First-principles data

- BN (space group P63/mmc), layered hexagonal structure, in tension along [0001], other stresses relaxed: r²SCAN+rVV10 gap between the layers (at 0% tensile strain) 3.263 Å, gap between the layers (at 1% tensile strain) 3.296 Å, gap between the layers (at 2.5% tensile strain) 3.345 Å, gap between the layers (at 5% tensile strain) 3.426 Å, gap between the layers (at 7.5% tensile strain) 3.508 Å, gap between the layers (at 10% tensile strain) 3.589 Å